{"compound": "monoclinic P21/c phase of Hf0.5Zr0.5O2 with 6.25 cat.% Sc, a compensating O-vacancy site fraction of 1.56% and an uncompensated one of 1.56%", "system": "unstressed, disorder represented by a single Hf15Zr15Sc2O62 quasirandom cell", "method": "r2SCAN+rVV10", "effective number of nearest neighbors of Sc": 5.8, "average first-shell bond length of Sc [angstrom]": 2.115, "effective number of nearest neighbors of Hf": 6.5, "average first-shell bond length of Hf [angstrom]": 2.123, "effective number of nearest neighbors of Zr": 6.6, "average first-shell bond length of Zr [angstrom]": 2.137}
{"compound": "Hf0.5Zr0.5O2 with the monoclinic P21/c structure, Sc acceptors on 6.25% of the cation sublattice, O-site vacancies (1.56%) providing charge compensation", "system": "epitaxially strained to the (001) plane of the polar phase at -3% biaxial strain, in its own lowest-energy orientation, single Hf15Zr15Sc2O63 SQS", "method": "r2SCAN+rVV10", "effective number of nearest neighbors of Sc": 6.1, "average first-shell bond length of Sc [angstrom]": 2.101, "effective number of nearest neighbors of Hf": 6.6, "average first-shell bond length of Hf [angstrom]": 2.097, "effective number of nearest neighbors of Zr": 6.5, "average first-shell bond length of Zr [angstrom]": 2.109}
{"compound": "monoclinic (P21/c) HfO2 with Sc on 6.25% of the cation sites and compensating vacancies on 1.56% of the O sites", "system": "clamped to the polar phase's (001) plane at -1% biaxial strain, in its own lowest orientation, one quasi-random Hf30Sc2O63 cell", "method": "r2SCAN+rVV10", "effective number of nearest neighbors of Sc": 6.1, "average first-shell bond length of Sc [angstrom]": 2.114, "effective number of nearest neighbors of Hf": 6.6, "average first-shell bond length of Hf [angstrom]": 2.113, "effective number of nearest neighbors of O": 3.4, "average first-shell bond length of O [angstrom]": 2.113}
{"compound": "cation-codoped polar orthorhombic HfO2 containing Sc (12.5% of cation sites) and Ta (12.5% of cation sites)", "system": "unstressed, disorder represented by a single Hf24Sc4Ta4O64 quasirandom cell", "method": "r2SCAN+rVV10", "effective number of nearest neighbors of Sc": 6.6, "average first-shell bond length of Sc [angstrom]": 2.151, "effective number of nearest neighbors of Hf": 6.8, "average first-shell bond length of Hf [angstrom]": 2.128, "effective number of nearest neighbors of Ta": 6.6, "average first-shell bond length of Ta [angstrom]": 2.042}